With DFT-r2SCAN, we obtain for hexagonal lithium zinc antimonide (P6_3mc) a LTC in the direction of easiest heat flow at 300 K from the phonon Boltzmann equation at the r2SCAN level of 2.37 W/(m·K).

Calculations on ordered BeTe0.75Se0.25 (I-42m) (temperature: 300) with r2SCAN+rVV10 yield a LTC in the direction of easiest heat flow at 300 K from the phonon Boltzmann equation at the r2SCAN level of 42.76 W/(m·K), an average lattice thermal conductivity κ_L at 300 K without isotope scattering (Boltzmann transport equation, r2SCAN) of 63.46 W/(m·K), a r2SCAN BTE 4ph share of heat-carrying phonon scattering at T = 300 K of 6.6 %, a r2SCAN BTE mean free path Λ_50 at 50% thermal conductivity accumulation at 300 K of 153.9 nm, a r2SCAN phonon thermal conductivity in the a direction at 300 K from Boltzmann transport theory of 42.76 W/(m·K) and a phonon thermal conductivity along b at 300 K from r²SCAN Boltzmann transport calculations of 42.76 W/(m·K).

With r2SCAN+rVV10, we obtain for Te2SO7 (Pmn2_1) a LTC in the direction of easiest heat flow at 300 K from the phonon Boltzmann equation at the r2SCAN level of 2.09 W/(m·K).

Calculations on RbLuO2 (R-3m) with DFT-r2SCAN yield a LTC in the direction of easiest heat flow at 300 K from the phonon Boltzmann equation at the r2SCAN level of 11.33 W/(m·K) and a κ_L(isotopically pure)/κ_L(natural) − 1 (r2SCAN, 300 K) of 0.84 %.